InGaAsP [Pmc2_1, No. 26]; PET-OMat-S (machine-learned potential); alloy formation enthalpy from the Pmc21 parent compounds InGaP2 and InGaAs2: -4.044 meV atom⁻¹